DFT results

When FePd$_{4}$Ag$_{2}$ (R$\bar{3}$m, #166) is calculated with DFT (r2SCAN), the net magnetic moment μ is 0.00 μ_B/atom.
We ran DFT (r2SCAN) on TiFe$_{6}$Ga (P4/mmm, #123) and found that its net magnetic moment μ is 1.65 μ_B/atom.